At the r²SCAN+rVV10 level, the reaction SiH2(g) + H* → SiH3* (insertion in a surface bond) at a surface N atom on H-covered (000-1) surface of GaN (three out of four top-layer atoms carry H, 1.05 nm² simulation cell) shows a length of the newly formed Si-N bond in the product of 1.74 angstrom and a length of the newly formed Si-H bond in the product of 1.49 angstrom.